Simulation summary

Compound	Space group	Case	Theory	r2SCAN rms vibrational amplitude of Mn per Cartesian direction at 298 K [angstrom]
Ca7Cu16MnS16	P-3m1, no. 164	element: Mn	r2SCAN, harmonic	0.151